Calculated properties

rev-vdW-DF2 run on the reaction WO2(C2H5)Cl* → WO2Cl* + C2H5* on W(110) finished: length of the breaking W-C bond in the transition state = 2.29 Å, magnitude of the TS imaginary frequency with the slab atoms held fixed = 176 cm⁻¹, Q_ads^TS (Bader, net) = -1.56 e, ZPE correction to the forward barrier = -0.08 eV